With r²SCAN, we obtain for orthorhombic KGd2CuS4 in Cmcm, No. 63 a formation energy of -1.9 eV/atom.